Computed values

| Crystal | Space group | Case | Theory | Unit cell dimension a [angstrom] | Lattice parameter c [angstrom] | Average distance from the dopant site to its 6 nearest neighbors [angstrom] | Change in cell volume per atom [%] |
|---|---|---|---|---|---|---|---|
| GeO2 | I4/m | V substituting for Ge, 12.5% V | r2SCAN | 9.768 | 2.881 | 1.926 | 0.899 |